DFT results

## α-cristobalite SiO2(101) with a single-silanol density of 4.9 nm⁻², band of the Si-O stretch of OH bonded to Si (2 modes per cell) at the reacting site before the step Hf-O-H* + InMe3 → Hf-O-InMe2* + CH4 (earlier: HfCl4 binds at O-H and loses Cl as HCl, then H2O replaces the grafted group's Cl with OH, releasing HCl (three times)), 1.6 nm² cell
rev-vdW-DF2 results
remark: not checked against measurements
out-of-plane IR intensity per cell: 100 km/mol

## bare Mo(110), band of the rock of CH3 bonded to Al (mixed with the rock of CH3 bonded to Al and Mo; the higher in wavenumber of 2 such; one mode per cell) at the reacting site after the step AlHMe2 → AlMe2* + H*, 1.1 nm² cell
r2SCAN+rVV10 results
remark: not checked against measurements; the product may have lower forms
out-of-plane IR intensity per cell: 13 km/mol

## cubic (zinc-blende) ZnS(110) with H2S adsorbed two-thirds molecularly and one-third dissociatively as SH and H, at one molecule per surface Zn site, band of the wag of SH2 bonded to Zn (mixed with the rock of SH2 bonded to Zn; the higher in wavenumber of 2 such; one mode per cell) at the reacting site before the step S-H* + SiMe3(NMe2) → S-SiMe3* + HNMe2, 1.2 nm² cell
PBEsol results
remark: not checked against measurements; rough, from few k-points
in-plane IR intensity per cell (x + y): 16 km/mol

## H-passivated Si(100)-2×1 surface made up of H–Si–Si–H dimers, band of the bend of SiH bonded to three Si (the higher in wavenumber of 2 such; one mode per cell) at the reacting site after the step Si-H* + Ir(acac)3 → Si-Ir(acac)2* + Hacac, 1.2 nm² cell
PBEsol results
remark: not checked against measurements; the product may have lower forms
out-of-plane IR intensity per cell: 0.0 km/mol

## a-HfO2 terminated by OH at an areal density of 6.7 nm⁻², band of the O-H stretch of OH bonded to two Hf (the higher in wavenumber of 2 such; one mode per cell) at the reacting site after the step O-HfCl3* + H2O → O-HfCl2(OH)* + HCl (earlier: HfCl4 binds at O-H and loses Cl as HCl), 1.2 nm² cell
r2SCAN+rVV10 results
remark: not checked against measurements; one small patch, and a learned potential made the glass; the product may have lower forms
out-of-plane IR intensity per cell: 3.0 km/mol

## β-Si3N4(10-10) with 4.5 NH2 and 4.5 NH per nm², band of the antisymmetric N-H stretch of NH2 bonded to Si (2 modes per cell) at the reacting site after the step N-H* + HfCl4 → N-HfCl3* + HCl, 1.3 nm² cell
rev-vdW-DF2 results
remark: not checked against measurements; the product may have lower forms
out-of-plane IR intensity per cell: 0.0 km/mol

## Ru(0001) (clean), band of the umbrella of CH3 bonded to Ru and Si (2 modes per cell) at the reacting site before the step SiMe3* → SiMe2* + Me* (earlier: SiMe3(NMe2) dissociates at its bond to NMe2), 1.0 nm² cell
r2SCAN+rVV10 results
remark: not checked against measurements
out-of-plane IR intensity per cell: 1.8 km/mol

## AlN(0001) with three OH and one H2O per four surface Al atoms (one adsorbate on each), band of the O-H stretch of OH bonded to Al (one mode per cell), 1.0 nm² cell
rev-vdW-DF2 results
remark: not checked against measurements; the slab has an unscreened polarization field
out-of-plane IR intensity per cell: 8.3 km/mol

## a-InGaZnO4 terminated by OH at an areal density of 6.9 nm⁻², band of the antisymmetric C-H stretch of CH3 bonded to Al (4 modes per cell) at the reacting site after the step O-H* + AlMe3 → O-AlMe2* + CH4, 1.2 nm² cell
PBEsol results
remark: not checked against measurements; one small patch, and a learned potential made the glass; the product may have lower forms
out-of-plane IR intensity per cell: 12 km/mol

## hydroxylated α-Al2O3(0001) with a bridging OH density of 15.3 nm⁻², band of the bend of OH bonded to two Al (2 modes per cell) at the reacting site after the step O-H* + O-SiMe2(NMe2)* → (O)2SiMe2* + HNMe2 (earlier: SiMe2(NMe2)2 binds at O-H and loses NMe2 as HNMe2), 1.4 nm² cell
PBEsol results
remark: not checked against measurements; the product may have lower forms; less sure, as it couples to atoms that were held
out-of-plane IR intensity per cell: 0.6 km/mol

## Ir(111) (clean), band of the symmetric Ir-N stretch of N bonded to two C and two Ir (mixed with the torsion of CH3 bonded to N; motion of the slab's own bonds; one mode per cell) at the reacting site after the step SiMe3* → SiMe2* + Me* (earlier: SiMe3(NMe2) dissociates at its bond to NMe2), 1.0 nm² cell
r2SCAN+rVV10 results
remark: not checked against measurements; the product may have lower forms
out-of-plane IR intensity per cell: 0.4 km/mol

## Ge(100)-(2×1), with one SH and one H on each dimer, and every SH on the same side of the row, band of the S-H stretch of weakly hydrogen-bonded SH bonded to Ge (mixed with the S-H stretch of SH bonded to Ge; one mode per cell) at the reacting site before the step S-H* + Hf(NMe2)4 → S-Hf(NMe2)3* + HNMe2, 1.3 nm² cell
rev-vdW-DF2 results
remark: not checked against measurements
out-of-plane IR intensity per cell: 0.3 km/mol

## hydroxylated wurtzite ZnO(0001) (5.6 bridging OH/nm²), band of the O-H stretch of weakly hydrogen-bonded OH bonded to three Zn (one mode per cell) at the reacting site after the step O-H* + SiMe3(NMe2) → O-SiMe3* + HNMe2, 1.1 nm² cell
r2SCAN+rVV10 results
remark: not checked against measurements; the slab has an unscreened polarization field; the product may have lower forms
out-of-plane IR intensity per cell: 13 km/mol